First-principles data

Ni2Cu3 (space group Immm), (001) surface, 12.7 Å film by DFT (PBE) => vacuum work function 4.51 eV
BaTaS3 (space group P63/mmc), (10-10) surface, 17.7 Å film by DFT (PBEsol) => vacuum work function 3.06 eV
tetragonal Ni2CaSi2 (space group #139), (100)-oriented surface, film 4.0 angstroms in thickness by DFT (LDA) => vacuum work function 4.00 eV
AlMn2B2 MAB phase, (100)-oriented surface, film 5.8 angstroms in thickness by DFT (PBE) => vacuum work function 4.48 eV